DFT results

When a monoclinic Pb₃SSe₂(010) slab (space group P2₁/m) (d_slab = 8.5 Å) is calculated with HSE, the surface energy is 0.24 J m⁻².

We ran r2SCAN-L on a Br-on-S substitution in monoclinic Ag₃SF₂ (space group C2/m) (sublattice concentration 1/5) and found that its electronic DOS in a window of about ±0.4 eV centered on the Fermi energy is 0.296 states/eV per atom.

We ran r²SCAN on La2Pd4InAl (space group P-3m1) and found that its electronic DOS in a window of about ±0.2 eV centered on the Fermi energy is 0.502 states/eV per atom.

We ran HSE on a S-on-O substitution (site 5 of 6) in triclinic bismuth titanium oxide Bi₂Ti₄O₁₁ (space group P1̄) (sublattice concentration 1/22) and found that its theoretical largest energy gap near the Fermi level is 3.506 eV and its theoretical energy separation between the highest filled and lowest empty states is 3.506 eV. As measured, undoped Bi2Ti4O11 (monoclinic, C2/c) has an optical gap of 3.24 eV (powder, UV-Vis diffuse reflectance).

We ran HSE on a neutral Hg vacancy defect in cubic Na-Ba-Hg-Bi compound NaBaHgBi (space group F4̄3m) (supercell size: 32 atoms, reference: pure elements) (remark: doubtful: it includes the strain energy of another functional's geometry) and found that its E_f is 0.33 eV.

When orthorhombic Ca-Mg-In compound Ca₃Mg₂In₃ (space group Immm) is calculated with HSE, the electronic DOS in a window of about ±0.2 eV centered on the Fermi energy is 0.332 states/eV per atom.

We ran LDA on a sheet of InGeTe3 (space group P-31m) (2 layers) and found that its valence band maximum below the vacuum level is 5.40 eV.

We ran PBEsol+DMFT on an O-on-C substitution (next to 6 V) in trigonal Nb₅V₃C₃N₅ (space group P3m1) (11.1% O doping) and found that its largest local d moment surviving at long times in the paramagnet is 0.203 μ_B and its maximum instantaneous local moment of a d shell is 1.733 μ_B.

When a monoclinic cesium thallium chloride Cs₂Tl₃Cl₅(100) slab (space group C2/m) (d_slab = 20.0 Å) is calculated with r²SCAN, the valence band maximum below the vacuum level is 5.40 eV.

When monoclinic Ca₄PBr₅ (space group C2/m) is calculated with HSE, the theoretical bandgap is 3.00 eV.

When the (100) surface of Sr2RuCuO6 (space group I4/m) (7.9 Å film) is calculated with HSE (remark: doubtful), the theoretical bandgap is 0.20 eV.

When CdSnBiSb (space group I212121) is calculated with HSE, the theoretical bandgap is 0.00 eV.